First-principles data

SevenNet-l3i5 (machine-learned potential) predicts that Bi substituting for Si (site 2 of 2) in HfZrSi2O8 in I-4m2 (1 in 6) has an energy of substitution of 8.59 eV.